First-principles data

crystal; symmetry; system; method; remark; smallest eigenvalue of the on-site force-constant matrix of Pt [eV/Å²]; Pt self-force constant in the principal direction of intermediate stiffness [eV/Å²]; largest eigenvalue of the on-site force-constant matrix of Pt [eV/Å²]
rhombohedral ZnInGaO₄ (zinc indium gallium oxide); R3m; substitutional Pt on the In site (Pt_In), ordered model, q = +1; DFT-PBEsol; its small supercell probably lowers the symmetry; 35.7; 43.9; 43.9